When GaScPAs (R3m) is calculated with GGA-PBEsol (remark: without LO-TO splitting), the ω_max(Γ) is 333 cm^-1.
When BiNaSe₂ (R3̄m) is calculated with GGA-PBEsol (remark: without LO-TO splitting), the ω_max(Γ) is 166 cm^-1.
We ran PET-OMat-S (machine-learned potential) on sodium azide (R3̄m) (at 3 GPa) (remark: without LO-TO splitting) and found that its ω_max(Γ) is 2283 cm^-1.
We ran PET-OMAD-S (machine-learned potential) on antiperovskite InTi₃C (remark: without LO-TO splitting) and found that its ω_max(Γ) is 653 cm^-1.
We ran LDA on AlIr₂Nb (P4/mmm) (remark: without LO-TO splitting) and found that its ω_max(Γ) is 364 cm^-1.
We ran GGA-PBEsol on B2 CoAl (Pm-3m) (remark: without LO-TO splitting) and found that its ω_max(Γ) is 343 cm^-1.
When PbAgLi₂ (F4̄3m) is calculated with PET-OMAD-S (machine-learned potential) (remark: without LO-TO splitting), the ω_max(Γ) is 302 cm^-1.
When Sn₃Au (Pm3̄m) is calculated with PET-OMAD-S (machine-learned potential) (remark: without LO-TO splitting), the ω_max(Γ) is 111 cm^-1.